Simulation summary

* BaAg2SnTe3Se in P1: r2SCAN+rVV10 mean Bader basin volume (Ag) 23.4 Å³, mean Bader basin volume (Ba) 29.0 Å³, mean Bader basin volume (Sn) 22.7 Å³, mean Bader basin volume (Te) 41.1 Å³, mean Bader basin volume (Se) 33.7 Å³
* La4Si3 (lanthanum silicide) in I-43d, cubic: DFT (r2SCAN) mean Bader basin volume (La) 24.7 Å³, mean Bader basin volume (Si) 35.1 Å³
* As2S3 (arsenic trisulfide) in R-3m, rhombohedral: r2SCAN+rVV10 mean Bader basin volume (As) 15.4 Å³, mean Bader basin volume (S) 23.7 Å³
* RbCd4As3 in R-3m: r2SCAN+rVV10 mean Bader basin volume (Rb) 28.2 Å³, mean Bader basin volume (Cd) 22.8 Å³, mean Bader basin volume (As) 31.5 Å³